DFT results

hybrid DFT (HSE06) run on LaAuZn2 in Cmcm, (001) surface, 6.8 Å film finished: WF = 3.84 eV
MS-B86bl run on Rh7Pd in Fm-3m, Zn substituting for Pd, 1 in 4 finished: density of states within about 0.4 eV of the Fermi energy = 1.383 states/eV per atom
DFT-PBEsol run on CuCr2Te4 in I41/amd, tetragonal, Fe_Cu center, site fraction 1/4 (remark: doubtful) finished: density of states within about 0.4 eV of the Fermi energy = 0.388 states/eV per atom, spin polarization near EF = 6.56 %, total spin moment per cell = 24.81 Bohr magnetons
optB88-vdW run on InGaS3 in P61, hexagonal, Hf_In center, site fraction 1/6 (remark: doubtful: it includes the strain energy of another functional's geometry) finished: ΔE_sub = -1.63 eV
DFT-PBEsol run on LaYRuCu in F-43m, cubic finished: volume = 20.8 Å3/atom
EV93 run on CaIr2B2, (010) film, ca. 9 Å thick finished: density of states within about 0.2 eV of the Fermi energy = 0.390 states/eV per atom
r2SCAN+rVV10 run on RbMgIrCl6 in P312, neutral F interstitial, 27-atom cell finished: total spin moment per cell = 1 Bohr magnetons, maximum local spin moment = 0.285 Bohr magnetons
DFT-PBEsol run on Ca2Pd4Ge3Si in P-4m2, tetragonal, neutral Si_i center, pure-element reservoirs, 30-atom supercell (remark: doubtful) finished: E_form = 1.50 eV
DFT (r2SCAN) run on Mg2ScPd3 in P4/mmm, tetragonal, neutral H_i center, 24-atom host supercell finished: maximum displacement of a host atom from its unrelaxed position = 0.198 Å
DFT-PBEsol run on BeHgS2 in Pna21, (100) surface, 12.8 Å film finished: electron affinity χ = 4.31 eV
DFT (r2SCAN) run on Ti2VAu in P4/mmm, tetragonal, Ni_Au center, site fraction 1/8 finished: ΔE_sub = 0.57 eV
SevenNet-0 (machine-learned potential) run on PbGe2Si5 in Fmm2, orthorhombic finished: volume = 23.5 Å3/atom
DFT (r2SCAN) run on In4GaAs2Sb3(100) surface in Imm2, orthorhombic, 4.4 Å thick film finished: average nearest-neighbor distance = 2.632 Å, distance between the top and bottom atomic planes of the slab = 3.147 Å, shortest interatomic distance = 2.393 Å
rev-vdW-DF2 run on LaRu2GeN(100) surface in Cmcm, orthorhombic, 3.9 Å thick film finished: density of states within about 0.2 eV of the Fermi energy = 0.663 states/eV per atom
DFT-PBEsol run on Sc3AlO6 in C2/m, neutral O vacancy (3-fold site), 40-atom cell, from the pure elements finished: E_form = 6.30 eV
DFT-PBEsol run on Cs4Mg2Cd2Sb3As in Fmm2, orthorhombic finished: shear sound speed (polycrystalline) = 1.562 km s⁻¹, θD from the mean sound velocity = 159.0 K
DFT-PBEsol run on CaScSe2 in R-3m, rhombohedral finished: θD from the mean sound velocity = 367.2 K
DFT (r2SCAN) run on cubic SrTiO3 in Pm-3m, Ir substituting for Ti, 1 in 8 finished: total spin moment per cell = 1 Bohr magnetons, maximum local spin moment = 0.518 Bohr magnetons
WC run on Y2RuNi in Fm-3m, (110) surface, 9.5 Å film (remark: doubtful: it includes the strain energy of another functional's geometry) finished: E_surf = 1.47 J/m2
DFT (r2SCAN) run on ordered Mg0.25Cd0.75Te in Amm2, orthorhombic, Bi_Te center (next to 2 Cd and 2 Mg), site fraction 1/16 finished: ΔE_sub = 2.55 eV
PBEsol+DMFT run on ScNiGa2 in Cmcm, orthorhombic finished: largest screened d-shell local moment in the paramagnetic phase = 0.020 Bohr magnetons, largest instantaneous d-shell magnetic moment = 0.998 Bohr magnetons, quasiparticle mass enhancement = 1.067
HSE12s run on Ir2RhAl8(001) surface in Immm, orthorhombic, 11.4 Å thick film finished: WF = 4.73 eV
DFT (r2SCAN) run on La2AsSb, (110) film, about 9 Å thick ({100} on the underlying cubic axes) finished: WF = 3.82 eV
r2SCAN+rVV10 run on In4GeS3 in Pmmn finished: density of states within about 0.4 eV of the Fermi energy = 0.226 states/eV per atom
PET-MAD-S 1.6 (machine-learned potential) run on LaIrPdSb2 in Cmme, P substituting for Sb (4-fold site), 1 in 12 finished: ΔE_sub = -0.61 eV
DFT (r2SCAN) run on CrPd6Sn in P4/mmm, tetragonal, neutral V_Sn center, 32-atom host supercell finished: density of states within about 0.4 eV of the Fermi energy = 0.993 states/eV per atom, spin polarization near EF = 36.50 %, total spin moment per cell = 12.48 Bohr magnetons, maximum local spin moment = 3.466 Bohr magnetons
BEEF-vdW run on VTe2 in P-3m1, trigonal, Pt_V center, site fraction 1/9 (remark: doubtful: it includes the strain energy of another functional's geometry) finished: ΔE_sub = -0.33 eV
DFT (LDA) run on Ga5Al3As6Sb2 in Pm, Te substituting for Sb (next to 1 Al and 3 Ga), 1 in 4 (remark: doubtful: it includes the strain energy of another functional's geometry) finished: ΔE_sub = 0.32 eV
PET-OMAD-S (machine-learned potential) run on Pd2Si in Fm-3m, cubic, Al_Si center, site fraction 1/8 finished: ΔE_sub = -0.14 eV
SCAN run on Li2SrAsH(100) surface in Cmcm, orthorhombic, 4.2 Å thick film finished: VBM depth below vacuum = 3.65 eV
DFT (r2SCAN) run on RuCoAg2 in P-3m1, Mg substituting for Ag (next to 9 Ag and 3 Ru), 25% Mg finished: density of states within about 0.4 eV of the Fermi energy = 0.678 states/eV per atom, spin polarization near EF = -39.64 %, total spin moment per cell = 6.253 Bohr magnetons, maximum local spin moment = 1.997 Bohr magnetons
GFN1-xTB (tight binding) run on HfSi4Ge2C7 in Cm (remark: doubtful) finished: hole eff. mass (directional harmonic avg.) = 3.890 m_0